Simulation summary

* PtCoGeSi (P21/m): AM05 density of states within about 0.2 eV of the Fermi level 0.215 states/eV per atom